## Al$_{2}$AuPt$_{3}$Y$_{2}$ in P3m1
PET-OMat-S (machine-learned potential) results
elastic constant C44: 48.72 GPa
Poisson's ratio (Hill average): 0.327
longitudinal speed of sound in a polycrystal: 4.083 km/s
transverse speed of sound in a polycrystal: 2.068 km/s
elastic Debye temperature: 257.4 K

## PdTa$_{2}$Sb$_{3}$ in P$\bar{4}$m2
PBEsol+DMFT results
largest lasting moment of a d shell in the paramagnet: 0.020 μB
largest instantaneous moment of a d shell: 0.767 μB
mass enhancement of the quasiparticles: 1.006

## Ge$_{7}$C$_{3}$ in Imm2
SG4 results
energy of formation: 0.53 eV/atom

## ilmenite-type TiSnO$_{3}$ in R$\bar{3}$
r²SCAN results
remark: doubtful
mean distance to the nearest neighbour: 1.977 Å

## TiTaCN in Pmm2
HSE06 results
remark: doubtful: it includes the strain energy of another functional's geometry
energy of formation: -0.75 eV/atom

## MoAgPt in I4mm
PET-OMAD-S (machine-learned potential) results
shear modulus (Hill average): 84.74 GPa
Young's modulus (Hill average): 222.5 GPa
elastic constant C11: 348.9 GPa
elastic constant C12: 110.7 GPa
elastic constant C13: 151.3 GPa
elastic constant C33: 264.7 GPa

## MoTa$_{7}$ in Cmmm
LDA results
volume: 17.0 Å³/atom

## Co4Hf3V in Im-3m
TPSS results
density of states within about 0.4 eV of the Fermi level: 0.689 states/eV per atom
spin polarisation near the Fermi level: 67.36 %
largest spin moment on one atom: 1.583 μB

## Nb3Mo4Cu in I4/mmm
r²SCAN results
density: 9.367 g/cm³
mean distance to the nearest neighbour: 2.754 Å
lattice constant a: 4.502 Å
lattice constant c: 12.70 Å
mean distance from the Mo site to its 14 nearest neighbours: 2.937 Å

## Ni$_{2}$LaMgP$_{2}$ in P$\bar{3}$m1, -1.5% biaxial strain in the (11-20) plane, other dimensions held
LDA results
calculated band gap: 0.00 eV

## Ga$_{3}$InAu$_{2}$Ti$_{2}$ in Fmmm
GGA-PBEsol results
longitudinal speed of sound in a polycrystal: 4.360 km/s
transverse speed of sound in a polycrystal: 2.235 km/s
elastic Debye temperature: 293.0 K

## Au$_{5}$V in P4/mmm
TM results
remark: not the ground state; doubtful
density of states within about 0.2 eV of the Fermi level: 0.647 states/eV per atom